Computed values

GGA-PBEsol gives orthorhombic thorium cobalt germanide ThCoGe2 in Cmcm a density of 10.06 g/cm³ and a states at Fermi level of 0.54 per eV per atom.